First-principles data

With r²SCAN+rVV10, we obtain for the (100) surface of AlCl4Cs [Pnma, no. 62] (thickness t = 5.8 Å) an EA of 1.51 eV. Calculations on the (11-20) surface of CaSiZn [P6_3/mmc, no. 194] (thickness t = 8.4 Å) with DFT-HSE06 (remark: doubtful: this k-mesh is coarse for a metal) yield an EA of 3.13 eV. With SCAN+rVV10, we obtain for the (11-20) surface of MgN2V [R-3m, no. 166] (thickness t = 4.3 Å) an EA of 3.71 eV. With DFT-PBEsol, we obtain for the (100) surface of Mg4MnSTe4 [I-4, no. 82] (thickness t = 9.8 Å) an EA of 4.17 eV. Calculations on a sheet of ScTeI [Pmmn] (2 layers) with r²SCAN+D3(BJ) yield an EA of 4.44 eV. Calculations on a (11-20) slab of BeP2Rb4 (thickness: approx. 9 Å, indexing: ordered cell, substitution: Sn for outermost Be) with PBEsol+D3(BJ) yield an EA of 2.50 eV. With r²SCAN+D4+SOC, we obtain for a 2D sheet of CuC3NH4I [P-1, no. 2] (2-layer slab) an EA of 3.38 eV. With rev-vdW-DF2, we obtain for a 2D sheet of 2H-S2Sn [P-3m1, no. 164] (5-layer slab) an EA of 5.50 eV. Experimentally, S2Sn (P-3m1) has an electron affinity of 4.16 eV (single crystal, 300 K, slight surface contamination, possible band bending, XPS and IPES).